{"formula": "a-In-Zn-O (cation ratio In:Zn = 1:1)", "case": "O atom (neighbours Zn at 2.05 Å (which has 4 O), In at 2.13 Å (5 O), In at 2.13 Å (5 O), In at 2.14 Å (6 O); 2.67 Å from the defect) at an O vacancy (charge 0; the missing O was bonded to 3 In and 1 Zn; nearest metals Zn at 1.9 Å, In at 2.1 Å, In at 2.2 Å, In at 2.7 Å and Zn at 3.3 Å), 1 eV smearing, energy calibration from the experimental ZnO peak position", "xc": "r2SCAN with half a core hole", "remark": "not checked against measurements; a learned potential made the glass; the structure isn't a minimum in HSE06; it may ionize in a larger cell", "X-ray absorption cross-section σ at O K-edge peak 1 of 4 [Mb]": 0.59, "oxygen K-edge photoabsorption cross section at peak 2 of 4 [Mb]": 1.13, "σ_abs at the 3rd of 4 O K-edge peaks [Mb]": 0.40, "O K-edge NEXAFS peak height (absolute cross section, 4th of 4 peaks) [Mb]": 0.35}
{"formula": "amorphous InGaZnO4 cooled from the melt at 3 K/ps", "case": "O atom (neighbours Ga at 1.88 Å (which has 4 O), Ga at 1.90 Å (4 O), In at 2.24 Å (5 O), Zn at 2.45 Å (5 O)), pristine, quenched model 1, 1 eV broadening, energies calibrated against the measured ZnO peak", "xc": "r2SCAN with a full core hole", "remark": "not checked against measurements; a learned potential made the glass", "X-ray absorption cross-section σ at O K-edge peak 1 of 2 [Mb]": 1.13, "oxygen K-edge photoabsorption cross section at peak 2 of 2 [Mb]": 0.46}
{"formula": "a-InGaZnO (In:Ga:Zn = 4:1:1)", "case": "O atom (of a hydroxyl; neighbours In at 2.12 Å (which has 6 O), In at 2.20 Å (6 O), In at 2.38 Å (6 O); H at 0.984 Å; 0.98 Å from the defect) at interstitial H (charge +1; as a hydroxyl; nearest metals In at 2.7 Å, In at 2.7 Å, In at 2.8 Å, In at 3.0 Å and In at 3.1 Å), 1 eV smearing, energy calibration from the experimental ZnO peak position", "xc": "r2SCAN with a full core hole", "remark": "not checked against measurements; a learned potential made the glass; the structure isn't a minimum in HSE06; includes a lasting rearrangement of the glass", "X-ray absorption cross-section σ at O K-edge peak 1 of 2 [Mb]": 1.27, "oxygen K-edge photoabsorption cross section at peak 2 of 2 [Mb]": 0.47}
{"formula": "a-InGaZnO (In:Ga:Zn = 3:1:1)", "case": "O atom (neighbours Ga at 1.88 Å (which has 4 O), In at 2.10 Å (4 O), In at 2.12 Å (5 O); 2.56 Å from the defect) at an O vacancy (charge +2; the missing O was bonded to 3 In; nearest metals In at 2.6 Å, In at 2.6 Å, In at 2.7 Å, In at 3.1 Å and In at 3.5 Å), 1 eV smearing, energy calibration from the experimental ZnO peak position", "xc": "r2SCAN with a full core hole", "remark": "not checked against measurements; a learned potential made the glass", "X-ray absorption cross-section σ at O K-edge peak 1 of 4 [Mb]": 1.00, "oxygen K-edge photoabsorption cross section at peak 2 of 4 [Mb]": 0.67, "σ_abs at the 3rd of 4 O K-edge peaks [Mb]": 0.57, "O K-edge NEXAFS peak height (absolute cross section, 4th of 4 peaks) [Mb]": 0.33}
{"formula": "a-InGaZnO (In:Ga:Zn = 1:3:6)", "case": "O atom (neighbours Ga at 1.88 Å (which has 4 O), Zn at 2.01 Å (4 O), Zn at 2.02 Å (4 O), Ga at 2.10 Å (5 O)), pristine, quenched model 2, 1 eV broadening, energies calibrated against the measured ZnO peak", "xc": "r2SCAN with half a core hole", "remark": "not checked against measurements; a learned potential made the glass", "X-ray absorption cross-section σ at O K-edge peak 1 of 3 [Mb]": 0.99, "oxygen K-edge photoabsorption cross section at peak 2 of 3 [Mb]": 0.86, "σ_abs at the 3rd of 3 O K-edge peaks [Mb]": 1.18}
{"formula": "glassy Ga2O3", "case": "O atom (neighbours Ga at 1.86 Å (which has 4 O), Ga at 1.89 Å (5 O), Ga at 1.94 Å (5 O)), pristine, quenched model 1, 1 eV broadening, energies calibrated against the measured ZnO peak", "xc": "LAK with a full core hole on r2SCAN geometries", "remark": "not checked against measurements; a learned potential made the glass", "X-ray absorption cross-section σ at O K-edge peak 1 of 3 [Mb]": 1.31, "oxygen K-edge photoabsorption cross section at peak 2 of 3 [Mb]": 1.13, "σ_abs at the 3rd of 3 O K-edge peaks [Mb]": 0.45}
{"formula": "amorphous In-Ga-Zn oxide (In:Ga:Zn = 5:1:6)", "case": "O atom (neighbours Zn at 1.98 Å (which has 4 O), In at 2.07 Å (4 O), Zn at 2.09 Å (4 O), Zn at 2.13 Å (4 O); 2.54 Å from the defect) at an O vacancy (charge +2; the missing O was bonded to 2 In and 2 Zn; nearest metals In at 2.5 Å, Zn at 2.6 Å, Zn at 2.6 Å, Zn at 2.6 Å and In at 2.7 Å), 1 eV broadening, energy scale calibrated to ZnO's measured peak", "xc": "r2SCAN with half a core hole", "remark": "not checked against measurements; a learned potential made the glass", "X-ray absorption cross-section σ at O K-edge peak 1 of 3 [Mb]": 1.08, "oxygen K-edge photoabsorption cross section at peak 2 of 3 [Mb]": 0.77, "σ_abs at the 3rd of 3 O K-edge peaks [Mb]": 0.63}
{"formula": "a-In-Zn-O (cation ratio In:Zn = 1:3)", "case": "O atom (of a hydroxyl; neighbours Zn at 2.02 Å (which has 4 O), In at 2.23 Å (6 O), In at 2.50 Å (6 O); H at 0.993 Å; 0.99 Å from the defect) at interstitial H (charge +1; as a hydroxyl; nearest metals Zn at 2.1 Å, Zn at 2.4 Å, In at 2.6 Å, In at 2.7 Å and Zn at 2.7 Å), 1 eV smearing, energy calibration from the experimental ZnO peak position", "xc": "r2SCAN with half a core hole", "remark": "not checked against measurements; a learned potential made the glass; includes a lasting rearrangement of the glass", "X-ray absorption cross-section σ at O K-edge peak 1 of 3 [Mb]": 0.74, "oxygen K-edge photoabsorption cross section at peak 2 of 3 [Mb]": 1.21, "σ_abs at the 3rd of 3 O K-edge peaks [Mb]": 0.80}
{"formula": "a-InGaZnO (In:Ga:Zn = 5:1:3)", "case": "O atom (neighbours In at 2.11 Å (which has 6 O), In at 2.21 Å (6 O), In at 2.37 Å (6 O), In at 2.38 Å (5 O)), pristine, quenched model 2, 1 eV broadening, energies calibrated against the measured ZnO peak", "xc": "r2SCAN with a full core hole", "remark": "not checked against measurements; a learned potential made the glass", "X-ray absorption cross-section σ at O K-edge peak 1 of 2 [Mb]": 1.21, "oxygen K-edge photoabsorption cross section at peak 2 of 2 [Mb]": 0.85}
{"formula": "glassy In2O3", "case": "O atom (of a hydroxyl; neighbours In at 2.18 Å (which has 6 O), In at 2.23 Å (5 O), In at 2.36 Å (6 O); H at 0.984 Å; 0.98 Å from the defect) at interstitial H (charge +1; as a hydroxyl; nearest metals In at 2.5 Å, In at 2.6 Å, In at 2.9 Å, In at 3.1 Å and In at 3.3 Å), 1 eV smearing, energy calibration from the experimental ZnO peak position", "xc": "r2SCAN with half a core hole", "remark": "not checked against measurements; a learned potential made the glass; the structure isn't a minimum in HSE06", "X-ray absorption cross-section σ at O K-edge peak 1 of 2 [Mb]": 0.93, "oxygen K-edge photoabsorption cross section at peak 2 of 2 [Mb]": 1.57}
{"formula": "a-InGaZnO (In:Ga:Zn = 4:2:3)", "case": "O atom (of a hydroxyl; neighbours Zn at 1.89 Å (which has 4 O), Zn at 1.93 Å (4 O); H at 0.977 Å; 0.98 Å from the defect) at interstitial H (charge +1; as a hydroxyl; nearest metals Zn at 2.4 Å, Zn at 2.5 Å, Zn at 2.6 Å, In at 2.8 Å and In at 3.6 Å), 1 eV smearing, energy calibration from the experimental ZnO peak position", "xc": "LAK with a full core hole on r2SCAN geometries", "remark": "not checked against measurements; a learned potential made the glass; includes a lasting rearrangement of the glass", "X-ray absorption cross-section σ at O K-edge peak 1 of 2 [Mb]": 1.31, "oxygen K-edge photoabsorption cross section at peak 2 of 2 [Mb]": 0.46}
{"formula": "amorphous In-Ga oxide (In:Ga = 1:1)", "case": "O atom (neighbours Ga at 1.86 Å (which has 5 O), In at 2.05 Å (5 O), In at 2.24 Å (6 O)), defect-free, quenched sample 3, 1 eV broadening, energy scale calibrated to ZnO's measured peak", "xc": "r2SCAN with a full core hole", "remark": "not checked against measurements; a learned potential made the glass", "X-ray absorption cross-section σ at O K-edge peak 1 of 4 [Mb]": 0.81, "oxygen K-edge photoabsorption cross section at peak 2 of 4 [Mb]": 0.92, "σ_abs at the 3rd of 4 O K-edge peaks [Mb]": 0.93, "O K-edge NEXAFS peak height (absolute cross section, 4th of 4 peaks) [Mb]": 0.44}
{"formula": "amorphous In-Ga-Zn oxide (In:Ga:Zn = 1:3:2)", "case": "O atom (neighbours Ga at 1.82 Å (which has 4 O), Zn at 1.94 Å (4 O), Zn at 1.98 Å (4 O); 2.89 Å from the defect) at an O vacancy (charge +2; the missing O was bonded to 3 Ga; nearest metals Ga at 2.3 Å, Ga at 2.6 Å, Ga at 2.8 Å, Ga at 2.8 Å and Zn at 2.9 Å), 1 eV broadening, energy scale calibrated to ZnO's measured peak", "xc": "LAK with a full core hole on r2SCAN geometries", "remark": "not checked against measurements; a learned potential made the glass", "X-ray absorption cross-section σ at O K-edge peak 1 of 2 [Mb]": 1.22, "oxygen K-edge photoabsorption cross section at peak 2 of 2 [Mb]": 0.48}
{"formula": "a-InGaZnO (In:Ga:Zn = 2:1:1)", "case": "O atom (neighbours Ga at 1.84 Å (which has 4 O), Zn at 1.94 Å (4 O), In at 2.03 Å (6 O)), pristine, quenched model 3, 1 eV broadening, energies calibrated against the measured ZnO peak", "xc": "r2SCAN with half a core hole", "remark": "not checked against measurements; a learned potential made the glass", "σ_abs at the only O K-edge peak [Mb]": 1.12}
{"formula": "a-InGaZnO (In:Ga:Zn = 2:1:2)", "case": "O atom (neighbours Ga at 1.92 Å (which has 5 O), Ga at 2.05 Å (5 O), In at 2.40 Å (7 O), In at 2.44 Å (6 O)), pristine, quenched model 1, 1 eV broadening, energies calibrated against the measured ZnO peak", "xc": "r2SCAN with a full core hole", "remark": "not checked against measurements; a learned potential made the glass", "X-ray absorption cross-section σ at O K-edge peak 1 of 2 [Mb]": 1.16, "oxygen K-edge photoabsorption cross section at peak 2 of 2 [Mb]": 0.93}
{"formula": "a-InGaZnO (In:Ga:Zn = 1:1:4)", "case": "O atom (neighbours Ga at 1.86 Å (which has 4 O), Zn at 1.97 Å (4 O), In at 2.06 Å (5 O)), pristine, quenched model 1, 1 eV broadening, energies calibrated against the measured ZnO peak", "xc": "r2SCAN with half a core hole", "remark": "not checked against measurements; a learned potential made the glass", "X-ray absorption cross-section σ at O K-edge peak 1 of 3 [Mb]": 1.14, "oxygen K-edge photoabsorption cross section at peak 2 of 3 [Mb]": 1.20, "σ_abs at the 3rd of 3 O K-edge peaks [Mb]": 0.53}